Relaxed structures from a DFT study of interstitial N near the interface of SiO2 on Si3N4

They can include metastable forms and reference structures, such as a clean host or a free molecule. Learned potentials proposed many of the starting structures, and made any amorphous part.

A periodic cell (H11N82O75Si97, charge -2, net moment 1 μB), relaxed in r2SCAN:
265
Lattice="11.3 0 0 0 11.3 0 0.0291 0.0511 25.4063" pbc="T T T"
O 6.298 10.123 0.117
Si 6.864 8.599 0.222
N 1.792 6.441 0.322
Si 3.21 9.711 0.28
O 10.496 10.572 0.333
O 8.993 5.886 0.359
N 10.72 7.846 0.421
Si 9.632 2.229 0.675
O 4.98 5.913 0.8
N 4.183 8.348 0.797
O 11.093 2.917 0.895
N 1.672 9.25 0.854
Si 1.163 1.988 1.035
Si 6.114 4.794 1.093
N 3.777 11.129 1.064
N 8.313 3.086 1.281
Si 3.478 3.81 1.318
Si 5.51 10.9 1.263
Si 10.01 6.6 1.4
N 6.272 1.027 1.603
O 2.56 2.516 1.661
N 5.087 3.501 1.726
N 9.265 0.855 1.832
N 6.628 7.947 1.812
Si 1.531 6.116 1.949
Si 10.623 11.114 1.894
N 11.208 5.49 1.984
Si 7.779 1.587 2.071
N 0.678 0.872 2.211
N 2.718 4.945 2.324
N 7.113 5.273 2.429
Si 5.032 8.4 2.359
Si 1.314 9.179 2.561
Si 5.524 2.143 2.721
Si 8.047 3.884 2.794
N 5.209 10.042 2.779
Si 7.405 6.921 2.946
N 9.16 7.104 2.884
H 10.28 9.034 2.942
N 10.992 9.753 2.853
Si 3.76 11.009 2.874
N 1.493 7.529 3.052
N 7.081 2.539 3.401
Si 10.989 4.612 3.449
H 3.643 6.863 3.47
N 2.388 10.174 3.498
N 4.316 1.253 3.623
N 0.888 3.422 3.732
N 9.5 3.844 3.724
N 4.419 7.474 3.678
Si 0.718 1.69 3.832
Si 2.395 4.236 3.85
H 9.734 1.858 4.119
N 10.481 1.274 4.46
Si 9.682 6.73 4.53
N 11.183 6.001 4.62
N 6.845 7.38 4.566
N 2.439 5.667 4.718
Si 1.369 6.921 4.717
N 1.978 1.137 4.886
N 3.447 3.52 4.987
Si 3.541 1.856 5.112
N 8.469 5.562 5.108
Si 1.907 10.712 5.101
H 7.422 2.461 5.224
Si 5.263 7.204 5.155
Si 9.051 4.021 5.454
N 0.349 10.419 5.685
Si 10.314 0.329 5.825
N 9.293 7.797 5.833
Si 7.815 6.856 5.913
N 8.089 2.712 5.96
Si 3.323 4.993 5.963
N 4.893 5.657 6.002
N 1.878 7.71 6.191
N 3.106 10.15 6.216
H 10.899 4.98 6.349
N 8.952 10.693 6.295
H 5.57 10.683 6.42
N 5.094 8.274 6.538
N 10.222 4.279 6.622
N 4.203 1.538 6.677
Si 3.383 8.534 6.787
Si 9.341 9.094 6.909
Si 4.301 11.135 6.984
N 10.782 0.86 7.351
N 2.285 5.191 7.36
Si 5.823 5.267 7.423
N 7.033 6.553 7.378
Si 0.397 10.65 7.402
Si 7.51 2.481 7.567
N 6.1 3.545 7.638
Si 1.837 6.82 7.746
Si 6.37 8.139 7.846
N 7.742 9.159 7.754
Si 8.034 10.905 7.793
N 6.835 0.868 7.918
N 10.802 9.289 7.959
Si 4.704 2.561 8.092
N 1.669 0.203 8.168
N 0.628 3.141 8.246
Si 10.3 3.776 8.224
N 3.185 7.718 8.313
Si 0.565 1.481 8.509
N 8.975 2.708 8.495
Si 1.975 4.068 8.619
N 4.238 10.838 8.696
N 4.918 5.555 8.82
N 3.304 3.121 8.868
N 0.603 6.991 8.945
Si 5.682 0.371 9.237
N 8.94 11.18 9.221
Si 4.321 7.03 9.429
N 5.669 8.128 9.439
Si 0.267 8.646 9.356
N 10.233 4.883 9.531
Si 2.607 10.99 9.496
Si 9.45 1.496 9.65
H 5.239 4.971 9.583
N 5.128 1.872 9.694
N 1.683 9.591 9.951
N 11.135 1.329 10.072
N 1.698 4.847 10.132
H 9.391 4.821 10.085
Si 0.243 5.765 10.184
N 6.501 10.636 10.265
Si 3.586 2.297 10.416
N 2.47 1.008 10.657
Si 8.061 11.218 10.687
Si 5.938 9.115 10.823
N 8.328 1.636 10.93
N 10.862 8.724 10.908
N 3.862 6.502 10.998
H 8.773 7.047 11.035
Si 2.914 5.045 11.314
Si 0.659 1.027 11.648
Si 1.095 9.33 11.567
N 3.648 3.509 11.677
N 11.147 6.275 11.803
Si 9.943 7.558 11.763
O 7.145 8.799 11.9
N 4.561 9.098 11.858
Si 3.729 7.65 12.283
N 8.703 10.886 12.266
N 2.02 8.058 12.373
N 0.788 10.752 12.402
Si 8.939 1.341 12.496
N 10.538 1.893 12.544
O 2.218 5.479 12.719
Si 1.127 6.663 12.906
O 5.547 4.727 12.972
Si 7.465 10.013 12.994
N 6.08 11.101 12.997
Si 4.634 10.21 13.227
O 3.264 10.979 13.161
O 1.483 1.532 13.279
Si 4.391 3.576 13.276
N 9.579 8.15 13.329
O 7.859 1.805 13.649
H 10.221 8.897 13.593
O 5.191 2.242 13.691
N 4.572 7.056 13.753
Si 0.129 2.316 13.902
Si 5.923 5.978 13.93
O 7.372 6.777 13.905
Si 1.78 11.024 13.88
Si 6.376 1.194 13.956
O 0.693 3.793 14.261
O 3.373 3.924 14.522
O 0.754 6.935 14.462
Si 8.359 7.958 14.509
O 1.243 9.516 14.54
N 7.563 9.48 14.624
N 4.848 9.564 14.837
O 10.523 1.776 15.123
Si 4.406 7.973 15.216
Si 1.951 3.73 15.35
O 6.1 5.199 15.354
Si 1.377 8.162 15.376
N 2.158 0.219 15.461
O 6.343 0.546 15.463
Si 6.269 10.201 15.586
O 2.913 7.804 15.748
O 9.008 7.789 15.981
O 1.827 2.35 16.105
O 5.434 7.411 16.372
O 1.517 4.875 16.475
Si 10.432 1.869 16.73
Si 6.181 6.013 16.742
O 10.282 5.755 16.849
O 0.683 8.228 16.84
Si 1.71 0.717 17.015
O 8.875 1.598 17.095
O 6.227 9.907 17.19
O 10.766 3.324 17.326
Si 9.156 6.811 17.256
O 0.094 0.773 17.361
Si 0.15 4.769 17.367
O 7.656 6.194 17.386
O 1.991 10.427 17.696
O 5.406 5.105 17.794
Si 1.167 9.148 18.112
O 2.416 1.526 18.291
O 4.833 2.704 18.325
Si 8.068 1.776 18.462
O 7.364 3.247 18.543
O 6.954 0.649 18.618
Si 5.919 10.736 18.551
O 4.473 0.098 18.693
Si 5.871 3.867 18.711
O 9.552 7.455 18.706
O 11.059 9.598 18.799
Si 3.852 1.569 18.931
O 0.392 5.137 18.925
O 1.986 8.174 19.178
Si 9.944 8.768 19.578
O 9.081 1.486 19.695
O 8.565 9.563 19.811
O 6.056 9.805 19.888
O 5.795 4.539 20.186
O 3.833 6.473 20.202
O 3.78 2.018 20.5
Si 0.65 4.917 20.49
Si 2.475 7.349 20.472
O 1.721 3.712 20.641
Si 7.351 9.809 20.85
O 1.319 6.315 21.009
Si 4.831 5.505 21.053
O 10.552 8.648 21.104
Si 8.956 0.944 21.209
O 10.586 4.5 21.326
Si 3.042 3.139 21.374
O 7.643 11.294 21.493
O 10.222 11.311 21.596
O 2.865 8.374 21.695
O 3.93 4.419 21.865
O 8.926 2.34 22.049
O 5.758 6.426 22.003
O 7.216 8.657 21.996
Si 10.821 9.906 22.118
O 1.106 10.207 22.335
Si 9.997 3.487 22.475
O 2.601 2.375 22.716
Si 6.778 7.34 22.855
Si 2.179 9.149 22.922
O 11.244 2.627 23.025
O 8.075 6.444 23.269
O 10.129 9.453 23.507
Si 1.398 2.874 23.639
O 9.29 4.262 23.721
O 1.455 4.555 23.729
O 1.264 8.103 23.772
O 3.673 6.503 23.988
O 3.209 9.781 24.031
Si 8.312 5.331 24.438
N 6.1 7.75 24.381
Si 2.531 5.46 24.556
H 9.515 1.77 24.723
O 1.535 1.838 24.886
O 6.896 4.75 25.027
Si 4.688 7.14 25.122
Si 9.958 9.253 25.089
O 3.364 4.209 25.173
O 8.439 8.862 25.348
Si 1.073 7.964 25.364

A periodic cell (H11N82O75Si97, net moment 1 μB), relaxed in r2SCAN:
265
Lattice="11.3 0 0 0 11.3 0 0.0291 0.0511 25.4063" pbc="T T T"
O 6.347 10.14 0.109
Si 6.91 8.618 0.233
N 1.845 6.487 0.334
Si 3.249 9.739 0.287
O 10.543 10.584 0.347
O 8.999 5.948 0.368
N 10.76 7.87 0.428
Si 9.697 2.248 0.7
O 5.017 5.933 0.806
N 4.225 8.377 0.799
N 1.716 9.276 0.873
O 11.149 2.944 0.95
Si 1.211 2.002 1.065
Si 6.155 4.813 1.095
N 3.828 11.152 1.062
N 8.363 3.097 1.275
Si 3.526 3.83 1.305
Si 5.564 10.918 1.253
Si 10.055 6.617 1.394
N 6.327 1.045 1.588
O 2.62 2.53 1.657
N 5.133 3.517 1.717
N 6.677 7.961 1.816
N 9.328 0.874 1.863
Si 10.677 11.119 1.906
N 11.256 5.501 1.967
Si 1.576 6.134 1.95
Si 7.832 1.597 2.066
N 0.739 0.87 2.227
N 2.765 4.963 2.318
N 7.163 5.281 2.428
Si 5.082 8.418 2.354
Si 1.366 9.185 2.576
Si 5.576 2.158 2.702
Si 8.1 3.892 2.791
N 5.266 10.058 2.772
Si 7.461 6.927 2.932
N 9.216 7.11 2.883
N 11.046 9.764 2.882
Si 3.817 11.018 2.857
H 10.334 9.045 2.966
N 1.541 7.534 3.072
N 7.129 2.549 3.397
Si 11.055 4.589 3.413
H 3.705 6.859 3.444
N 2.458 10.173 3.498
N 4.373 1.255 3.601
N 0.959 3.409 3.722
N 9.574 3.816 3.701
N 4.471 7.477 3.666
Si 0.79 1.683 3.836
Si 2.458 4.23 3.831
H 9.787 1.745 4.108
N 10.577 1.265 4.505
Si 9.748 6.695 4.503
N 11.245 5.962 4.607
N 6.912 7.361 4.562
N 2.49 5.64 4.733
Si 1.419 6.892 4.718
N 2.049 1.127 4.896
N 3.534 3.51 4.951
Si 3.61 1.851 5.074
H 7.543 2.429 5.148
N 8.537 5.521 5.081
Si 5.323 7.194 5.127
Si 1.994 10.698 5.092
Si 9.146 3.993 5.43
N 0.474 10.395 5.742
Si 10.446 0.284 5.841
N 9.373 7.744 5.822
N 8.192 2.671 5.909
Si 3.399 4.951 5.944
Si 7.886 6.809 5.887
N 4.939 5.664 5.999
H 5.656 10.708 6.087
N 1.941 7.643 6.217
N 3.148 10.109 6.239
N 9.08 10.65 6.27
H 10.959 4.967 6.375
N 5.159 8.275 6.505
N 4.271 1.506 6.638
N 10.276 4.271 6.65
Si 3.444 8.48 6.784
Si 4.449 11.086 6.818
Si 9.443 9.047 6.873
N 7.098 6.504 7.349
N 10.906 0.813 7.381
N 2.42 5.071 7.397
Si 5.88 5.232 7.386
Si 7.559 2.452 7.475
N 6.14 3.51 7.523
Si 0.545 10.632 7.465
Si 1.939 6.71 7.736
N 7.822 9.118 7.702
Si 8.124 10.851 7.715
N 6.932 0.807 7.778
Si 6.446 8.094 7.767
N 10.897 9.254 7.942
Si 4.764 2.52 8.033
Si 10.34 3.766 8.249
N 0.672 3.128 8.309
N 3.283 7.614 8.298
N 1.77 0.226 8.387
N 8.981 2.704 8.486
N 4.438 10.748 8.517
Si 0.608 1.475 8.553
Si 2.075 3.972 8.68
N 4.994 5.441 8.837
N 0.68 6.883 8.919
N 3.33 2.89 8.96
Si 5.822 0.345 9.094
N 8.966 11.154 9.19
N 5.759 8.019 9.345
Si 0.35 8.534 9.274
Si 4.407 6.938 9.414
Si 2.91 10.782 9.451
Si 9.398 1.483 9.62
N 5.39 1.887 9.58
N 10.311 4.815 9.609
H 5.434 4.912 9.585
N 1.828 9.442 9.846
N 11.06 1.351 10.067
H 9.435 4.874 10.107
N 1.819 4.808 10.171
Si 0.345 5.701 10.21
N 6.548 10.583 10.176
Si 3.916 2.177 10.461
Si 5.916 9.073 10.637
Si 8.091 11.124 10.652
N 10.935 8.668 10.838
N 3.481 0.481 10.882
N 8.369 1.535 10.972
N 3.949 6.511 11.036
H 8.863 6.999 11.029
Si 3.033 5.014 11.35
Si 1.163 9.271 11.412
N 4.393 9.221 11.451
Si 0.366 1.075 11.628
N 3.716 3.408 11.714
N 11.267 6.264 11.836
Si 10.029 7.521 11.758
O 6.913 8.681 11.876
Si 3.79 7.786 12.232
N 0.866 10.761 12.169
Si 4.241 10.793 12.16
N 8.505 10.732 12.285
N 2.067 8.113 12.396
Si 8.815 1.153 12.563
N 10.452 1.576 12.798
O 2.332 5.457 12.774
Si 1.247 6.668 12.93
Si 7.148 9.928 12.929
N 5.808 11.101 12.858
O 5.282 4.823 13.111
N 9.599 8.112 13.314
Si 4.291 3.536 13.385
O 3.242 10.662 13.445
H 10.176 8.906 13.583
O 7.739 1.683 13.662
N 4.707 7.391 13.735
Si 1.638 10.782 13.679
O 5.146 2.231 13.767
O 7.4 6.684 13.846
Si 6.245 1.083 13.927
Si 5.867 6.081 13.96
Si 11.272 1.852 14.245
O 1.31 0.921 14.29
Si 8.314 7.925 14.437
O 0.603 3.325 14.467
O 0.944 6.971 14.511
N 7.345 9.361 14.539
O 3.215 3.652 14.646
O 1.034 9.639 14.644
Si 4.606 8.312 15.247
O 6.296 0.348 15.371
O 10.273 1.408 15.417
O 6.013 5.296 15.379
Si 1.457 8.259 15.387
Si 1.844 3.457 15.53
O 3.046 8.297 15.636
Si 6.139 10.037 15.667
N 3.615 0.063 15.943
O 8.909 7.847 15.948
N 4.016 1.06 16.147
O 5.433 7.488 16.431
O 1.773 2.128 16.505
O 1.408 4.69 16.517
Si 6.139 6.069 16.783
Si 10.083 1.916 16.927
O 10.342 5.972 16.886
O 0.82 8.31 16.865
O 10.387 3.479 17.056
O 8.551 1.613 17.25
Si 9.095 6.91 17.256
O 6.131 10.023 17.328
Si 11.297 4.771 17.354
O 7.64 6.192 17.389
O 1.713 10.745 17.592
Si 1.392 1.057 17.7
O 5.301 5.18 17.8
O 11.101 1.145 17.915
Si 1.105 9.319 18.113
O 4.599 2.805 18.406
O 7.165 3.337 18.645
Si 7.824 1.862 18.654
O 9.446 7.596 18.695
O 10.959 9.702 18.721
Si 5.763 10.789 18.715
Si 5.677 3.962 18.775
O 4.289 0.15 18.88
O 6.69 0.778 18.862
O 0.276 4.9 18.927
O 2.221 1.624 18.954
Si 3.806 1.661 19.238
O 2.016 8.479 19.19
Si 9.857 8.899 19.575
O 8.917 1.597 19.803
O 8.491 9.711 19.824
O 5.969 9.854 20.032
O 5.633 4.656 20.224
O 3.764 6.604 20.192
Si 2.421 7.5 20.439
Si 0.643 4.945 20.492
O 1.819 3.853 20.721
O 3.984 2.199 20.75
O 1.212 6.452 20.795
Si 7.317 9.893 20.936
Si 4.759 5.684 21.105
O 10.534 8.777 21.06
Si 8.898 1.025 21.316
O 10.616 4.542 21.374
Si 3.111 3.31 21.537
O 7.599 0.064 21.604
O 10.19 0.095 21.613
O 2.812 8.449 21.703
O 3.906 4.642 22.023
O 5.751 6.606 21.961
O 7.298 8.723 22.054
Si 10.805 9.993 22.134
O 8.918 2.414 22.15
O 1.09 10.287 22.351
Si 10.03 3.537 22.535
O 2.646 2.482 22.816
Si 6.816 7.397 22.875
Si 2.161 9.227 22.949
O 11.279 2.651 23.03
O 8.079 6.438 23.244
O 10.13 9.493 23.508
Si 1.4 2.927 23.705
O 9.371 4.322 23.787
O 1.438 4.611 23.784
O 1.265 8.162 23.785
O 3.7 6.552 23.998
O 3.218 9.834 24.037
N 6.143 7.768 24.4
Si 8.337 5.368 24.453
Si 2.565 5.5 24.568
H 9.614 1.777 24.749
O 1.532 1.844 24.909
O 6.929 4.766 25.027
Si 4.726 7.165 25.133
Si 9.995 9.273 25.096
O 3.396 4.237 25.162
Si 1.111 7.999 25.38
O 8.482 8.876 25.357

A periodic cell (H11N82O75Si97, net moment 1 μB), relaxed in r2SCAN:
265
Lattice="11.3 0 0 0 11.3 0 0.0291 0.0511 25.4063" pbc="T T T"
O 6.284 10.138 0.104
Si 6.851 8.616 0.212
N 1.78 6.461 0.312
Si 3.198 9.731 0.273
O 10.486 10.586 0.316
O 9 5.882 0.357
N 10.707 7.863 0.415
Si 9.628 2.251 0.669
O 4.974 5.92 0.769
N 4.17 8.363 0.78
N 1.66 9.268 0.846
O 11.083 2.945 0.912
Si 1.149 2.01 1.048
Si 6.112 4.805 1.063
N 3.764 11.148 1.055
Si 5.499 10.915 1.25
N 8.298 3.101 1.265
Si 3.47 3.828 1.308
Si 10.002 6.615 1.393
N 6.26 1.041 1.591
O 2.549 2.539 1.667
N 5.081 3.515 1.705
N 9.255 0.872 1.815
N 6.611 7.963 1.8
Si 1.522 6.133 1.938
Si 10.61 11.128 1.876
N 11.2 5.51 1.983
Si 7.767 1.599 2.053
N 0.667 0.883 2.209
N 2.713 4.968 2.316
Si 5.015 8.417 2.343
N 7.099 5.289 2.41
Si 1.297 9.196 2.548
Si 5.513 2.159 2.703
Si 8.03 3.899 2.774
N 10.974 9.77 2.843
N 5.194 10.057 2.768
Si 7.386 6.933 2.929
N 9.142 7.118 2.876
H 10.264 9.048 2.92
Si 3.748 11.024 2.857
N 1.474 7.548 3.044
N 7.07 2.552 3.388
Si 10.973 4.628 3.438
H 3.62 6.882 3.452
N 2.375 10.189 3.487
N 4.301 1.27 3.611
N 0.871 3.438 3.728
N 9.481 3.862 3.712
N 4.393 7.494 3.665
Si 0.699 1.708 3.815
Si 2.378 4.253 3.832
H 9.713 1.882 4.069
N 10.453 1.298 4.427
Si 9.653 6.74 4.516
N 11.156 6.015 4.621
N 6.821 7.396 4.556
N 2.41 5.681 4.71
Si 1.34 6.935 4.697
N 1.954 1.156 4.883
N 3.432 3.538 4.974
Si 3.521 1.874 5.084
N 8.437 5.574 5.098
Si 5.238 7.226 5.134
Si 1.887 10.729 5.073
H 7.404 2.47 5.183
Si 9.02 4.034 5.429
N 0.322 10.429 5.651
Si 10.273 0.33 5.761
N 9.262 7.804 5.827
N 8.055 2.724 5.937
Si 3.305 5.006 5.94
Si 7.783 6.866 5.902
N 4.864 5.685 6.001
N 1.852 7.726 6.178
N 3.074 10.169 6.214
H 10.86 4.999 6.325
N 8.912 10.706 6.26
H 5.555 10.692 6.407
N 5.066 8.297 6.529
N 10.18 4.303 6.613
N 4.178 1.553 6.662
Si 3.355 8.548 6.764
Si 9.293 9.108 6.877
Si 4.283 11.152 6.953
N 10.736 0.881 7.288
N 2.273 5.203 7.35
Si 5.789 5.297 7.416
N 7.004 6.577 7.38
Si 0.361 10.671 7.356
Si 7.464 2.511 7.529
N 6.06 3.57 7.628
Si 1.822 6.829 7.715
N 7.702 9.186 7.741
Si 7.985 10.924 7.745
Si 6.333 8.162 7.833
N 6.796 0.895 7.903
N 10.761 9.321 7.934
N 1.633 0.241 8.131
Si 4.672 2.576 8.061
N 0.582 3.186 8.245
Si 10.249 3.821 8.211
N 3.161 7.729 8.297
Si 0.526 1.524 8.39
N 8.921 2.746 8.482
Si 1.95 4.093 8.603
N 4.217 10.874 8.684
N 3.261 3.118 8.849
N 4.897 5.578 8.831
N 0.582 6.995 8.921
Si 5.664 0.404 9.224
N 8.881 11.21 9.185
Si 0.239 8.649 9.288
Si 4.293 7.058 9.414
N 5.625 8.178 9.443
Si 2.596 11.008 9.424
N 10.21 4.893 9.548
Si 9.399 1.513 9.582
H 5.265 5.022 9.596
N 5.096 1.895 9.69
N 1.692 9.592 9.865
N 11.083 1.317 9.955
N 1.688 4.858 10.136
H 9.338 4.915 10.057
Si 0.23 5.777 10.167
N 6.477 10.689 10.287
Si 3.566 2.341 10.39
N 2.411 1.041 10.659
Si 8.059 11.231 10.677
Si 5.891 9.17 10.821
N 10.886 8.745 10.873
N 8.433 1.636 10.977
N 3.831 6.55 10.999
H 8.775 7.105 11.014
Si 2.906 5.077 11.314
Si 0.639 0.93 11.366
Si 1.149 9.285 11.46
N 3.681 3.543 11.665
Si 9.952 7.596 11.742
N 11.148 6.308 11.791
O 7.074 8.799 11.912
N 4.496 9.202 11.879
N 8.726 10.824 12.236
Si 3.752 7.69 12.286
N 0.9 10.744 12.275
N 2.028 8.101 12.406
Si 9.082 1.248 12.495
N 10.784 1.703 12.585
O 2.204 5.495 12.733
O 5.687 4.803 12.836
Si 1.122 6.689 12.885
Si 7.465 9.991 12.998
N 6.104 11.117 13.026
Si 4.578 3.633 13.177
N 9.615 8.205 13.309
Si 4.64 10.263 13.284
H 10.182 9.026 13.503
O 3.264 11.08 13.456
O 5.39 2.316 13.617
O 8.033 1.711 13.675
N 4.641 7.081 13.715
Si 1.696 10.829 13.782
Si 6.017 6.016 13.861
O 7.457 6.806 13.866
Si 6.499 1.204 13.962
Si 0.17 2.067 14.088
O 1.119 3.378 14.121
O 0.753 6.965 14.445
O 1.136 0.839 14.498
O 3.614 4.013 14.469
Si 8.424 7.97 14.518
N 7.604 9.484 14.644
O 1.341 9.578 14.746
N 4.882 9.568 14.863
O 10.352 2.187 15.225
Si 4.479 7.956 15.203
Si 2.222 3.74 15.264
O 6.171 5.197 15.265
Si 1.434 8.095 15.408
O 6.412 0.563 15.471
Si 6.307 10.217 15.609
O 2.973 7.745 15.715
O 9.088 7.711 15.97
N 2.864 1.194 16.241
O 2.362 2.494 16.335
O 1.518 4.792 16.324
O 5.504 7.382 16.342
Si 6.222 5.956 16.687
Si 10.441 1.922 16.814
O 10.317 5.636 16.896
O 0.731 8.089 16.86
O 0.182 0.739 17.183
O 8.92 1.595 17.197
O 6.194 9.918 17.206
Si 9.192 6.729 17.255
Si 0.258 4.728 17.398
O 7.689 6.117 17.354
Si 1.758 0.534 17.488
O 10.983 3.235 17.554
O 5.377 5.044 17.679
O 2.018 10.247 17.677
Si 1.146 8.979 18.161
O 4.638 2.73 18.379
Si 8.019 1.776 18.511
O 7.251 3.206 18.494
O 6.915 0.642 18.625
Si 5.88 10.733 18.576
O 4.424 0.11 18.719
Si 5.769 3.849 18.683
O 9.573 7.413 18.691
O 2.24 1.387 18.789
O 11.051 9.546 18.755
O 0.619 5.176 18.907
Si 3.818 1.553 19.131
O 1.975 8.09 19.228
Si 9.915 8.741 19.574
O 9.032 1.521 19.736
O 8.536 9.541 19.771
O 6.028 9.808 19.905
O 5.76 4.56 20.131
O 3.835 6.452 20.241
Si 0.74 4.882 20.5
Si 2.488 7.309 20.554
O 3.934 2.004 20.678
O 1.848 3.708 20.664
Si 7.344 9.806 20.849
Si 4.862 5.508 21.083
O 1.334 6.285 21.09
O 10.542 8.651 21.081
Si 8.941 0.951 21.245
O 10.639 4.434 21.248
Si 3.131 3.148 21.486
O 7.635 11.289 21.488
O 10.213 11.305 21.563
O 2.876 8.387 21.712
O 4.015 4.428 21.954
O 5.813 6.434 21.983
O 7.238 8.664 21.991
O 8.93 2.341 22.083
Si 10.813 9.907 22.111
O 1.1 10.209 22.297
Si 10.024 3.487 22.458
O 2.634 2.39 22.797
Si 6.802 7.355 22.863
Si 2.171 9.172 22.929
O 11.266 2.621 23
O 8.105 6.476 23.275
O 10.117 9.46 23.493
Si 1.393 2.888 23.669
O 9.328 4.303 23.681
O 1.435 4.571 23.724
O 1.248 8.129 23.766
O 3.656 6.52 23.97
O 3.196 9.815 24.024
Si 8.332 5.343 24.426
N 6.092 7.765 24.367
Si 2.516 5.479 24.548
H 9.529 1.803 24.71
O 1.501 1.838 24.902
O 6.907 4.764 24.999
Si 4.678 7.155 25.103
Si 9.944 9.265 25.08
O 3.34 4.222 25.163
O 8.426 8.874 25.335
Si 1.059 7.983 25.359
